- He + Kr system (two neutral atoms in free space), lowest electronic state found, relative to the separated-atom limit: scalar-relativistic ωB97M-V (remark: the same calculation in r2SCAN missed its lab check on noble gases' repulsion below 80 eV) interaction energy (0.3 Å apart) 628.8 eV, interaction energy (0.35 Å apart) 451.3 eV, interaction energy (0.4 Å apart) 335.9 eV, interaction energy (0.45 Å apart) 254.7 eV, interaction energy (0.5 Å apart) 194.7 eV, interaction energy (0.6 Å apart) 116.5 eV
- Ti + Pd system (two neutral atoms in free space), lowest electronic state found, relative to the separated-atom limit: scalar-relativistic MP2 (remark: not checked against measurements; less sure, as one determinant describes the pair poorly) interaction energy (2 Å apart) -1.660 eV
- Ti + Ni system (two neutral atoms in free space), lowest electronic state found, relative to the separated-atom limit: scalar-relativistic Hartree-Fock (remark: not checked against measurements) interaction energy (0.2 Å apart) 11335.7 eV, interaction energy (0.25 Å apart) 6892.2 eV, interaction energy (0.3 Å apart) 4417.2 eV, interaction energy (0.35 Å apart) 2986.5 eV, interaction energy (0.4 Å apart) 2115.1 eV, interaction energy (0.45 Å apart) 1540.9 eV
- Xe + Tl system (two neutral atoms in free space), lowest electronic state found, relative to the separated-atom limit: scalar-relativistic MP2 (remark: not checked against measurements) interaction energy (0.45 Å apart) 6495.9 eV, interaction energy (0.5 Å apart) 4729.5 eV, interaction energy (0.6 Å apart) 2664.6 eV, interaction energy (0.7 Å apart) 1555.7 eV, interaction energy (0.9 Å apart) 604.5 eV, interaction energy (1 Å apart) 386.5 eV
- Fe + Mo system (two neutral atoms in free space), lowest electronic state found, relative to the separated-atom limit: scalar-relativistic PBE0 (remark: not checked against measurements) interaction energy (2 Å apart) -0.106 eV
- Xe + La system (two neutral atoms in free space), lowest electronic state found, relative to the separated-atom limit: scalar-relativistic Hartree-Fock (remark: not checked against measurements) interaction energy (2.4 Å apart) 4.896 eV, interaction energy (2.6 Å apart) 2.715 eV, interaction energy (2.8 Å apart) 1.507 eV, interaction energy (3 Å apart) 0.856 eV, interaction energy (3.25 Å apart) 0.451 eV, interaction energy (3.5 Å apart) 0.264 eV
- an isolated pair of neutral Ir atoms, lowest electronic state found, relative to the separate atoms: scalar-relativistic MP2 (remark: not checked against measurements; lacks spin-orbit coupling, which matters here; far from CCSD(T), as second order isn't enough) interaction energy (1.6 Å apart) 8.905 eV, interaction energy (1.8 Å apart) -1.447 eV
- O + Kr system (two neutral atoms in free space), lowest electronic state found, relative to the separated-atom limit: scalar-relativistic r2SCAN (remark: not checked against measurements) interaction energy (1 Å apart) 42.70 eV, interaction energy (1.1 Å apart) 24.56 eV, interaction energy (1.2 Å apart) 14.07 eV, interaction energy (1.3 Å apart) 8.050 eV, interaction energy (1.4 Å apart) 4.646 eV, interaction energy (1.5 Å apart) 2.771 eV
- Br + La system (two neutral atoms in free space), lowest electronic state found, relative to the separated-atom limit: scalar-relativistic CCSD(T) (remark: not checked against measurements) interaction energy (1.8 Å apart) 8.998 eV, interaction energy (2 Å apart) 1.358 eV, interaction energy (2.2 Å apart) -2.346 eV, interaction energy (2.4 Å apart) -3.980 eV
- Ar + Y system (two neutral atoms in free space), lowest electronic state found, relative to the separated-atom limit: scalar-relativistic PBE0 (remark: not checked against measurements) interaction energy (0.6 Å apart) 754.5 eV, interaction energy (0.7 Å apart) 475.5 eV, interaction energy (0.8 Å apart) 311.1 eV, interaction energy (0.9 Å apart) 205.5 eV, interaction energy (1 Å apart) 136.7 eV, interaction energy (1.1 Å apart) 93.16 eV
- P + Kr system (two neutral atoms in free space), lowest electronic state found, relative to the separated-atom limit: scalar-relativistic LDA (remark: not checked against measurements) interaction energy (0.2 Å apart) 10107.5 eV, interaction energy (0.25 Å apart) 6236.1 eV, interaction energy (0.3 Å apart) 4050.3 eV, interaction energy (0.35 Å apart) 2769.5 eV, interaction energy (0.4 Å apart) 1983.6 eV, interaction energy (0.45 Å apart) 1469.9 eV
- P + La system (two neutral atoms in free space), lowest electronic state found, relative to the separated-atom limit: scalar-relativistic PBE0 (remark: not checked against measurements) interaction energy (0.25 Å apart) 8786.8 eV, interaction energy (0.3 Å apart) 5823.6 eV, interaction energy (0.35 Å apart) 3926.5 eV, interaction energy (0.4 Å apart) 2741.3 eV, interaction energy (0.45 Å apart) 1985.6 eV, interaction energy (0.5 Å apart) 1483.3 eV
- B + Cd system (two neutral atoms in free space), lowest electronic state found, relative to the separated-atom limit: scalar-relativistic PBE0 (remark: not checked against measurements) interaction energy (0.4 Å apart) 947.6 eV, interaction energy (0.45 Å apart) 696.3 eV, interaction energy (0.5 Å apart) 526.0 eV, interaction energy (0.6 Å apart) 307.5 eV, interaction energy (0.7 Å apart) 178.5 eV, interaction energy (0.8 Å apart) 106.1 eV
- F + Si system (two neutral atoms in free space), lowest electronic state found, relative to the separated-atom limit: scalar-relativistic ωB97M-V (remark: not checked against measurements) interaction energy (0.1 Å apart) 9483.1 eV, interaction energy (0.125 Å apart) 6661.2 eV, interaction energy (0.15 Å apart) 4927.8 eV, interaction energy (0.2 Å apart) 2964.1 eV, interaction energy (0.25 Å apart) 1896.0 eV, interaction energy (0.3 Å apart) 1256.3 eV
- an isolated pair of neutral N and Kr atoms, lowest electronic state found, relative to the separate atoms: scalar-relativistic CCSD(T) (remark: not checked against measurements) interaction energy (1 Å apart) 45.66 eV, interaction energy (1.1 Å apart) 28.04 eV, interaction energy (1.2 Å apart) 17.58 eV, interaction energy (1.3 Å apart) 11.39 eV, interaction energy (1.4 Å apart) 7.727 eV, interaction energy (1.5 Å apart) 5.561 eV
- an isolated pair of neutral Zn and In atoms, lowest electronic state found, relative to the separate atoms: scalar-relativistic MP2 (remark: not checked against measurements) interaction energy (2.4 Å apart) 0.021 eV, interaction energy (2.6 Å apart) -0.039 eV
- Ge + Se system (two neutral atoms in free space), lowest electronic state found, relative to the separated-atom limit: scalar-relativistic MP2 (remark: not checked against measurements) interaction energy (0.7 Å apart) 553.8 eV, interaction energy (0.8 Å apart) 312.4 eV, interaction energy (0.9 Å apart) 184.8 eV, interaction energy (1 Å apart) 113.7 eV, interaction energy (1.1 Å apart) 71.36 eV, interaction energy (1.2 Å apart) 44.63 eV
- an isolated pair of neutral Ar and Ta atoms, lowest electronic state found, relative to the separate atoms: scalar-relativistic PBE0 (remark: not checked against measurements) interaction energy (0.3 Å apart) 7622.4 eV, interaction energy (0.35 Å apart) 5088.4 eV, interaction energy (0.4 Å apart) 3514.0 eV, interaction energy (0.45 Å apart) 2467.6 eV, interaction energy (0.5 Å apart) 1766.0 eV, interaction energy (0.6 Å apart) 970.2 eV
- an isolated pair of neutral B and Pt atoms, lowest electronic state found, relative to the separate atoms: scalar-relativistic MP2 (remark: not checked against measurements) interaction energy (0.2 Å apart) 6189.1 eV, interaction energy (0.25 Å apart) 3799.8 eV, interaction energy (0.3 Å apart) 2492.8 eV, interaction energy (0.35 Å apart) 1689.9 eV, interaction energy (0.4 Å apart) 1174.2 eV, interaction energy (0.45 Å apart) 837.5 eV
- H + Sb system (two neutral atoms in free space), lowest electronic state found, relative to the separated-atom limit: scalar-relativistic LDA (remark: not checked against measurements) interaction energy (0.6 Å apart) 70.10 eV, interaction energy (0.7 Å apart) 42.71 eV, interaction energy (0.8 Å apart) 26.11 eV, interaction energy (0.9 Å apart) 15.47 eV, interaction energy (1 Å apart) 8.511 eV, interaction energy (1.1 Å apart) 3.963 eV
- He + Zr system (two neutral atoms in free space), lowest electronic state found, relative to the separated-atom limit: scalar-relativistic LDA (remark: not checked against measurements) interaction energy (0.3 Å apart) 723.6 eV, interaction energy (0.35 Å apart) 521.2 eV, interaction energy (0.4 Å apart) 381.9 eV, interaction energy (0.45 Å apart) 282.6 eV, interaction energy (0.5 Å apart) 211.3 eV, interaction energy (0.6 Å apart) 122.1 eV
- B + Ne system (two neutral atoms in free space), lowest electronic state found, relative to the separated-atom limit: scalar-relativistic ωB97M-V (remark: not checked against measurements) interaction energy (1.2 Å apart) 4.619 eV, interaction energy (1.3 Å apart) 3.345 eV, interaction energy (1.4 Å apart) 2.499 eV, interaction energy (1.5 Å apart) 1.894 eV, interaction energy (1.6 Å apart) 1.437 eV, interaction energy (1.8 Å apart) 0.808 eV
- H + Al system (two neutral atoms in free space), lowest electronic state found, relative to the separated-atom limit: scalar-relativistic MP2 (remark: not checked against measurements) interaction energy (0.6 Å apart) 33.16 eV, interaction energy (0.7 Å apart) 20.84 eV, interaction energy (0.8 Å apart) 12.46 eV, interaction energy (0.9 Å apart) 6.805 eV, interaction energy (1 Å apart) 3.044 eV, interaction energy (1.1 Å apart) 0.577 eV
- Mg + I system (two neutral atoms in free space), lowest electronic state found, relative to the separated-atom limit: scalar-relativistic LDA (remark: not checked against measurements) interaction energy (1.8 Å apart) 3.512 eV, interaction energy (2 Å apart) -0.149 eV, interaction energy (2.2 Å apart) -1.844 eV, interaction energy (2.4 Å apart) -2.497 eV